When the etch step (*N)SiF3 + H(g) → *N• + SiHF3(g) (H• breaking the last Si-N back bond, from the Si side; once the site has reacted with 2 HF) on (0001) surface of β-Si₃N₄ terminated by F (6.0 nm⁻²) and NH (6.0 nm⁻²) (1.50 nm² cell) is calculated with RPBE//r2SCAN+rVV10 (remark: not checked against measurements), the E_ads = E(surface + reactant) − E(surface) − E(reactant) is 0.08 eV, the energy of reaction for infinitely separated reactants and products is -0.26 eV, the energy of the adsorbed products relative to the separated reactants is -0.20 eV and the desorption energy E_des of the volatile product is -0.06 eV.

We ran RPBE//r2SCAN+rVV10 on the reaction O-H* + ScCp3 → O-Sc(C5H5)2* + CpH (first ligand exchange) on α-cristobalite SiO2(101) with 4.9 single silanols per nm² (1.63 nm² cell) (remark: not checked against measurements; a ligand has slipped in that state) and found that its E(pre-reaction complex) − E(surface) − E(gas-phase reactant) is 0.40 eV.

We ran rev-vdW-DF2//r2SCAN+rVV10 on the reaction O-H* + TiCp(NMe2)3 → O-Ti(C5H5)(NMe2)2* + HNMe2 (first ligand exchange) on hydroxylated α-Al₂O₃(0001) slab carrying 15.3 bridging OH groups per square nanometre (1.37 nm² cell) (remark: not checked against measurements) and found that its E(pre-reaction complex) − E(surface) − E(gas-phase reactant) is -0.89 eV, its E(separated products) − E(separated reactants) at the best site found is -0.29 eV and its ΔE (separated reactants → adsorbed products, before desorption) is 0.47 eV.

When the reaction O-InMe2* + O3 → O-InMe(OOOMe)* (oxidant's insertion; following O-H* + InMe3 → O-InMe2* + CH4; the grafted In is bonded to one O and one OH of the surface) on bixbyite-structure In₂O₃(111) surface hydroxylated with 3.4 bridge-bonded OH per nm² (1.78 nm² cell) is calculated with ωB97M-V//r2SCAN+rVV10 (remark: not checked against measurements; the surface has already gained unpaired spins), the adsorption energy before reaction, E(adsorbed) − E(separated) is -0.75 eV.

We ran HSE06-D3(BJ)//r2SCAN+rVV10 on the etch step COF2(g) → COF (on 1 O and 1 Zr) + F (on 2 Zr), with the surface's Zr-O and Zr-O formed, and Zr-O parted (COF2 breaking its C-F bond) on bare monoclinic ZrO2(001) (1.07 nm² cell) (remark: not checked against measurements; the surface is metastable, as it has a lower form) and found that its E_ads of the reactant prior to reaction (more negative = stronger binding) is -0.56 eV and its ΔE from the separated reactants to the product is -3.64 eV.

When the reaction GaEt3 → GaEt2* + Et* (dissociative adsorption) on Si(100) p(2×2) with buckled dimers and no adsorbates (1.18 nm² cell) is calculated with r2SCAN+rVV10 (remark: not checked against measurements), the E(pre-reaction complex) − E(surface) − E(gas-phase reactant) is -1.35 eV, the ΔE_rxn (separated reactants → product) is -3.18 eV and the reaction energy from the separated reactants to the product, at the best site found is -3.34 eV.

When the etch step *Al + *NH2 + HF(g) → *Al-F + NH3(g) (HF turning NH2 into NH3; once the site has reacted with 2 HF) on clean AlN(101̄0) surface (0.93 nm² cell) is calculated with HSE06-D3(BJ)//r2SCAN+rVV10 (remark: not checked against measurements), the E_ads = E(surface + reactant) − E(surface) − E(reactant) is -1.17 eV and the energy of reaction for infinitely separated reactants and products is -0.49 eV.

We ran rev-vdW-DF2//r2SCAN+rVV10 on the etch step (*Ge)GeF3 + HF(g) → *GeH + GeF4(g) (HF breaking the last Ge-Ge back bond; once the site has reacted with 2 F2) on Ge(110):F (1 F per top Ge) (1.36 nm² cell) (remark: not checked against measurements) and found that its E_ads = E(surface + reactant) − E(surface) − E(reactant) is -0.20 eV.

When the ligand transfer F* + TiCl4 → Cl* + TiFCl3, which hands Cl to the added Al atom (originally bonded to 5 F; already with 1 Cl in place of as many F) on α-AlF₃(011̄2) plus one AlF₃ unit (1.92 nm² cell) is calculated with RPBE//r2SCAN+rVV10 (remark: not checked against measurements), the E_ads of the reactant prior to reaction (more negative = stronger binding) is 0.04 eV, the reaction energy at infinite separation of both reactants and products is 0.33 eV, the reaction energy before product desorption, relative to the separated reactants is -0.15 eV and the ΔE_des of the gaseous product is 0.48 eV.

When the reaction ZnEt2 → ZnEt* + Et* (dissociative adsorption) on clean InAs(110) (1.57 nm² cell) is calculated with HSE06-D3(BJ)//r2SCAN+rVV10 (remark: not checked against measurements), the adsorption energy before reaction, E(adsorbed) − E(separated) is -1.13 eV, the ΔE_rxn from the separated reactants to the product is -1.43 eV and the reaction energy at the most stable site found, from separated reactants to product is -1.53 eV.

When the reaction AlMe2(OiPr) → AlMe(OiPr)* + Me* (dissociative adsorption) on bare amorphous InGaZnO4 (1.16 nm² cell) is calculated with HSE06-D3(BJ)//r2SCAN+rVV10 (remark: not checked against measurements; one patch of a glass that a learned potential made), the E(pre-reaction complex) − E(surface) − E(gas-phase reactant) is -3.41 eV, the ΔE_rxn (separated reactants → product) is -3.10 eV and the reaction energy from the separated reactants to the product, at the best site found is -4.56 eV.

When the reaction SiHCl3(g) → SiCl3* + H* (dissociative adsorption; SiCl3 goes to the Sn atom and H to the Ge atom) at the two atoms of one dimer (bare Ge and bare Sn) on H-terminated Ge(001)-(2×1) except at the reaction site (2.56 nm² cell) is calculated with r2SCAN+rVV10 (remark: not checked against measurements), the adsorption energy before reaction, E(adsorbed) − E(separated) is -0.44 eV and the ΔE_rxn from the separated reactants to the product is -1.54 eV.

We ran HSE06-D3(BJ)//r2SCAN+rVV10 on the ligand transfer F* + AlCl(CH3)2 → Cl* + AlF(CH3)2, which hands Cl to a top Sc atom (originally bonded to 5 F; already with 2 Cl in place of as many F) on five-coordinate site of ScF₃(100) (1.62 nm² cell) (remark: not checked against measurements) and found that its E_ads of the reactant prior to reaction (more negative = stronger binding) is -2.28 eV.

When the reaction H2 → H* + H* (dissociative adsorption) on bare m-HfO₂(1̄11) (1.31 nm² cell) is calculated with rev-vdW-DF2//r2SCAN+rVV10 (remark: not checked against measurements), the E(pre-reaction complex) − E(surface) − E(gas-phase reactant) is -0.16 eV, the ΔE_rxn (separated reactants → product) is 0.31 eV and the reaction energy from the separated reactants to the product, at the best site found is 0.28 eV.

When the reaction Te(C2H5)2(g) → TeC2H5* + C2H5* (dissociative adsorption; TeC2H5 goes to the In atom and C2H5 to the P atom) at two bonded surface atoms (bare In and bare P) on clean InP(110) (1.47 nm² cell) is calculated with r2SCAN+rVV10 (remark: not checked against measurements), the E(pre-reaction complex) − E(surface) − E(gas-phase reactant) is -1.45 eV and the ΔE_rxn (separated reactants → product) is -1.80 eV.

We ran r2SCAN+rVV10 on the reaction SiH3(g) + H* → SiH4(g) (abstraction by a radical) at a surface C atom on H/diamond(001)-(2×1) (1.01 nm² cell) (remark: not checked against measurements) and found that its adsorption energy before reaction, E(adsorbed) − E(separated) is -0.18 eV, its E_rxn (separated products vs. separated reactants) is 0.58 eV, its reaction energy ΔE, separated reactants → adsorbed products (before desorption) is 0.35 eV and its energy of desorption of the gaseous product is 0.23 eV.

We ran HSE06-D3(BJ)//r2SCAN+rVV10 on the reaction O-In(NMe2)2* + H2O → O-In(NMe2)(OH)* + HNMe2 (co-reactant's ligand exchange; following O-H* + In(NMe2)3 → O-In(NMe2)2* + HNMe2; the grafted In is bonded to one O and two OH of the surface) on hydroxylated (010) surface of β-Ga₂O₃ with terminal and bridging OH densities of 5.8 and 5.8 nm⁻², respectively (1.37 nm² cell) (remark: not checked against measurements) and found that its adsorption energy before reaction, E(adsorbed) − E(separated) is -0.67 eV, its energy of the separated products relative to the separated reactants, at the best site found is -0.68 eV and its reaction energy ΔE, separated reactants → adsorbed products (before desorption) is -1.01 eV.

When the reaction H2 → H* + H* (dissociative adsorption) on bare wurtzite ZnO(10-10) (1.34 nm² cell) is calculated with RPBE//r2SCAN+rVV10 (remark: not checked against measurements), the E(pre-reaction complex) − E(surface) − E(gas-phase reactant) is 0.03 eV and the reaction energy from the separated reactants to the product, at the best site found is -0.45 eV.

When the reaction O-H* + Zr(NEtMe)4 → O-Zr(NEtMe)3* + HNEtMe (first ligand exchange) on hydroxylated hexagonal La2O3(0001), with 10.0 OH per nm² (1.20 nm² cell) is calculated with ωB97M-V//r2SCAN+rVV10 (remark: not checked against measurements), the adsorption energy before reaction, E(adsorbed) − E(separated) is -2.07 eV, the E_rxn (separated products vs. separated reactants) is -2.43 eV, the energy of the separated products relative to the separated reactants, at the best site found is -2.57 eV and the reaction energy ΔE, separated reactants → adsorbed products (before desorption) is -2.25 eV.

When the reaction O-H* + ZnEt2 → O-ZnEt* + C2H6 (first ligand exchange) on hydroxylated rutile SnO₂(110) with terminal OH at 4.7 nm⁻² and bridging OH at 4.7 nm⁻² (1.29 nm² cell) is calculated with RPBE//r2SCAN+rVV10 (remark: not checked against measurements; charge probably enters the slab's conduction band, so it's sensitive to the k-mesh and method; sensitive to the slab's thickness; the path was followed in a higher electronic state; the surface has already gained unpaired spins), the adsorption energy before reaction, E(adsorbed) − E(separated) is -0.15 eV.

When the reaction AsH2C(CH3)3(g) + Cl* → AsHC(CH3)3* + HCl(g) (exchange with a surface group; the molecule's H atom bonds to the surface group's Cl atom, and the rest of the molecule stays on the surface) at a surface Al atom on otherwise adsorbate-free AlAs(110) surface (a neighbouring As bears H, 1.36 nm² cell) is calculated with ωB97M-V//r2SCAN+rVV10 (remark: not checked against measurements), the adsorption energy before reaction, E(adsorbed) − E(separated) is -1.26 eV and the E_rxn (separated products vs. separated reactants) is 1.30 eV.

We ran ωB97M-V//r2SCAN+rVV10 on the reaction H2S → SH* + H* (dissociative adsorption) on clean MgO(100) (1.41 nm² cell) (remark: not checked against measurements) and found that its adsorption energy before reaction, E(adsorbed) − E(separated) is -0.28 eV and its ΔE_rxn from the separated reactants to the product is -0.55 eV.

We ran ωB97M-V//r2SCAN+rVV10 on the reaction In(CH3)3(g) → In(CH3)2* + CH3* (dissociative adsorption; In(CH3)2 goes to the P atom and CH3 to the Ga atom) at the two atoms of one dimer (bare Ga and bare P) on clean GaP(001)-(2×4) with surface heterodimers (2.36 nm² cell) (remark: not checked against measurements) and found that its adsorption energy before reaction, E(adsorbed) − E(separated) is -0.91 eV.

When the ligand transfer O* + SiF4 → O-SiF3* + F*, which hands F to a top Y atom (originally bonded to 5 O) on bare bixbyite Y2O3(111) (1.94 nm² cell) is calculated with r2SCAN+rVV10 (remark: not checked against measurements), the E_ads of the reactant prior to reaction (more negative = stronger binding) is -2.46 eV.

We ran ωB97M-V//r2SCAN+rVV10 on the ligand transfer Cl* + CH3COOH → CH3COO* + HCl, which hands CH3COO to a top Mg atom (originally bonded to 5 Cl) on MgCl₂(101̄4) (1.56 nm² cell) (remark: not checked against measurements) and found that its E_ads of the reactant prior to reaction (more negative = stronger binding) is -1.13 eV, its reaction energy at infinite separation of both reactants and products is 0.00 eV, its reaction energy before product desorption, relative to the separated reactants is -0.40 eV, its ΔE_des of the gaseous product is 0.40 eV and its reaction energy from the separated reactants to the separated products, in the surface's lowest form found is -0.27 eV.

When the ligand transfer F* + CCl4 → Cl* + CFCl3, which hands Cl to a top Al atom (originally bonded to 4 F and 2 O) on amorphous AlOF (1.39 nm² cell) is calculated with HSE06-D3(BJ)//r2SCAN+rVV10 (remark: not checked against measurements; one site of one small amorphous model; the starting site has a lower form), the E_ads of the reactant prior to reaction (more negative = stronger binding) is -0.56 eV, the reaction energy at infinite separation of both reactants and products is 0.01 eV and the reaction energy before product desorption, relative to the separated reactants is 0.64 eV.

We ran HSE06-D3(BJ)//r2SCAN+rVV10 on the ligand transfer F* + AlCl(CH3)2 → CH3* + AlFCl(CH3), which hands CH3 to a top Ca atom (originally bonded to 7 F) on CaF₂(111) (1.52 nm² cell) (remark: not checked against measurements) and found that its E_ads of the reactant prior to reaction (more negative = stronger binding) is -1.92 eV and its reaction energy at infinite separation of both reactants and products is 1.18 eV.

We ran RPBE//r2SCAN+rVV10 on the etch step Cl2(g) → Cl (on a further Si) + Cl (on the site's neighbour Si), with the surface's Si-Si parted, and Si-H formed (the first reaction of Cl2 near the Si-Si back bond of (*GeH)(*Si)2SiH) on (100) surface of Si₀.₅Ge₀.₅ in the 2×1 reconstruction with one H at each end of every dimer (near the site: one Si that starts bonded to Si at 2.35, Ge at 2.38, Ge at 2.40 and Ge at 2.41 Å, 1.22 nm² cell) (remark: not checked against measurements; one random arrangement of the alloy) and found that its E_ads = E(surface + reactant) − E(surface) − E(reactant) is 0.08 eV and its reaction energy ΔE_r (product relative to isolated reactants) is -1.03 eV.

When the etch step (*N)(*O)2SiF + H2O(g) → (*N)(*O)SiF(OH) + *OH (H2O breaking the Si-O back bond) on amorphous Si2N2O with 1.7 NH2, 3.4 OH and 3.4 NH per nm² (at the Si that starts bonded to F at 1.59, O at 1.62, O at 1.62 and N at 1.70 Å, whose 1.62 Å bond breaks, 1.18 nm² cell) is calculated with rev-vdW-DF2//r2SCAN+rVV10 (remark: not checked against measurements; one patch of a glass that a learned potential made; one site of one small amorphous model; the surface is metastable, as it has a lower form), the E_ads = E(surface + reactant) − E(surface) − E(reactant) is -0.80 eV.

We ran HSE06-D3(BJ)//r2SCAN+rVV10 on the etch step F(g) → F (on its neighbour Si), with the surface's C-Si parted (the first reaction of F• near the C-Si back bond of (*Si)3CF) on 4H-SiC(0001̄) fully terminated with F, one per surface C atom (0.98 nm² cell) (remark: not checked against measurements; on the hexagonally stacked one of this polytype's two terraces) and found that its E_ads of the reactant prior to reaction (more negative = stronger binding) is -0.03 eV.

When the etch step *Ga + *AsH2 + HF(g) → *Ga-F + AsH3(g) (HF turning AsH2 into AsH3, with its F going to Ga; once the site has reacted with 2 HF) on bare In0.5Ga0.5As(110) (1.46 nm² cell) is calculated with HSE06-D3(BJ)//r2SCAN+rVV10 (remark: not checked against measurements; the alloy is an ordered stand-in), the E_ads = E(surface + reactant) − E(surface) − E(reactant) is -0.52 eV, the energy of reaction for infinitely separated reactants and products is 1.02 eV and the energy of the adsorbed products relative to the separated reactants is -0.01 eV.